DFT results

ordered In0.25Al0.75P0.5Sb0.5 (P3m1, trigonal) by hybrid DFT (HSE06) -> ΔE_f -0.35 eV/atom
Ru2CoCu2Al5 (P4mm, tetragonal) by PBEsol+DMFT -> maximum PM-phase persistent d-shell moment 0.213 μ_B, max. instantaneous d moment 1.373 μ_B
FeCoAs4 (P2/m), neutral Co vacancy, 24-atom cell, from the pure elements by hybrid DFT (HSE06) (remark: doubtful: it includes the strain energy of another functional's geometry) -> formation enthalpy 3.02 eV
(100)-oriented LuCuAs2 surface (P4/nmm, tetragonal), slab thickness = 5.7 Å by HSE03 (remark: doubtful: it includes the strain energy of another functional's geometry) -> γ_surf 1.37 J/m²
IrCo2Pt (P4/nmm) by DFT (PBEsol) -> elastic tensor component C13 194.2 GPa, elastic tensor component C33 381.8 GPa, elastic tensor component C44 161.2 GPa, max. atomic spin moment m_s 1.591 μ_B, Poisson's ratio (Voigt–Reuss–Hill average) 0.288, longitudinal wave velocity of the polycrystalline aggregate 5.090 km/s
Mo3VS4Se4 (Imm2, orthorhombic), iron atom occupying a molybdenum lattice site (Fe_Mo) (next to 4 S and 2 Se), site fraction 1/6 by hybrid DFT (HSE06) -> density of electronic states g(E) within roughly 0.4 eV on either side of the Fermi level 0.029 states/eV per atom
(11-20)-oriented LaZnAsN surface (P6_3mc, hexagonal), slab thickness = 4.0 Å by hybrid DFT (HSE06) -> density of electronic states g(E) within roughly 0.2 eV on either side of the Fermi level 0.682 states/eV per atom
(100)-oriented Zr2WGe2 surface (P4/mbm, tetragonal), slab thickness = 6.8 Å by hybrid DFT (HSE06) -> density of electronic states g(E) within roughly 0.2 eV on either side of the Fermi level 0.715 states/eV per atom